Computed values

| compound | space group | method | result |
|---|---|---|---|
| Hf2C | P-3m1 | r²SCAN | ρλ along the worst axis 25.4 ×10⁻¹⁶ Ω m² |
| SnZn2Au4Ca | R-3m, no. 166 | r²SCAN | ρλ along the worst axis 20.3 ×10⁻¹⁶ Ω m² |
| CuUP2 | I4/mmm, no. 139 | r²SCAN | ρλ along the worst axis 57.4 ×10⁻¹⁶ Ω m²; transport spin polarization P_t -63 % |
| ZnAu5Li6 | C2/m, no. 12 | r²SCAN | ρλ along the worst axis 13.8 ×10⁻¹⁶ Ω m² |
| VNb2S4 | C2/m, no. 12 | r²SCAN | ρλ along the worst axis 147 ×10⁻¹⁶ Ω m² |
| AuCoSe2 | P63/mmc, no. 194 | r²SCAN | ρλ along the worst axis 574 ×10⁻¹⁶ Ω m² |
| Ga7Rb | R-3m, no. 166 | r²SCAN | ρλ along the worst axis 248 ×10⁻¹⁶ Ω m² |
| Al4Mg3Ge2 | P-62m, no. 189 | r²SCAN | ρλ along the worst axis 16.5 ×10⁻¹⁶ Ω m² |
| HfNbMo14 | Cmmm | r²SCAN | ρλ along the worst axis 9.62 ×10⁻¹⁶ Ω m² |
| Mo7Ta3 | C2/m, no. 12 | r²SCAN | ρλ along the worst axis 9.31 ×10⁻¹⁶ Ω m² |
| Al3Pd | Pnma, no. 62 | r²SCAN | ρλ along the worst axis 17.9 ×10⁻¹⁶ Ω m² |
| Pd6Ni2V | C2/m, no. 12 | r²SCAN | ρλ along the worst axis 14.4 ×10⁻¹⁶ Ω m²; transport spin polarization P_t 27 % |
| Ir5Mo4Mg | P4/mmm, no. 123 | r²SCAN | ρλ along the worst axis 14.4 ×10⁻¹⁶ Ω m² |
| AuAgMg | Cmcm, no. 63 | r²SCAN | ρλ along the worst axis 13.2 ×10⁻¹⁶ Ω m² |
| V2Rh9Pt | P4/mmm | r²SCAN | ρλ along the worst axis 13.2 ×10⁻¹⁶ Ω m² |
| Sn3Ca3Sr4N2 | Cmmm, no. 65 | r²SCAN | ρλ along the worst axis 984 ×10⁻¹⁶ Ω m² |
| Ca2CuSn3 | Pmm2 | r²SCAN | ρλ along the worst axis 35.6 ×10⁻¹⁶ Ω m² |
| La2MnRhSi4 | Amm2 | r²SCAN | ρλ along the worst axis 40.8 ×10⁻¹⁶ Ω m² |
| Zn2PdMgY4 | R-3m, no. 166 | r²SCAN | ρλ along the worst axis 21.5 ×10⁻¹⁶ Ω m² |
| PtIrRuTa | Pmmm, no. 47 | r²SCAN | ρλ along the worst axis 15.3 ×10⁻¹⁶ Ω m² |
| Fe2Co5Pt5 | C2/m | r²SCAN | ρλ along the worst axis 17.4 ×10⁻¹⁶ Ω m²; transport spin polarization P_t 66 % |
| Re4YB4 | P42/nmc, no. 137 | r²SCAN | ρλ along the worst axis 34.8 ×10⁻¹⁶ Ω m² |
| Ga2Au4Mg2Sr3 | P-3m1, no. 164 | r²SCAN | ρλ along the worst axis 22.5 ×10⁻¹⁶ Ω m² |
| Cu3NiCa2Sb4 | P-4m2, no. 115 | r²SCAN | ρλ along the worst axis 28.4 ×10⁻¹⁶ Ω m² |
| PrCo2B2C | I4/mmm | r²SCAN | ρλ along the worst axis 46.3 ×10⁻¹⁶ Ω m² |
| LaAs2P3 | P21/m, no. 11 | r²SCAN | ρλ along the worst axis 913 ×10⁻¹⁶ Ω m² |
| Sc4AlC2Bi | P-6m2, no. 187 | r²SCAN | ρλ along the worst axis 341 ×10⁻¹⁶ Ω m² |
| Sc3PtZn3Si2 | P-62m | r²SCAN | ρλ along the worst axis 26.9 ×10⁻¹⁶ Ω m² |
| SnNi | P63/mmc, no. 194 | r²SCAN | ρλ along the worst axis 15.6 ×10⁻¹⁶ Ω m² |
| Zn4AuPt | C2/m, no. 12 | r²SCAN | ρλ along the worst axis 11.2 ×10⁻¹⁶ Ω m² |
| TbCo4B | P6/mmm | r²SCAN | ρλ along the worst axis 18.1 ×10⁻¹⁶ Ω m²; transport spin polarization P_t 41 % |
| Ag2Pd | I4/mmm, no. 139 | r²SCAN | ρλ along the worst axis 11.3 ×10⁻¹⁶ Ω m² |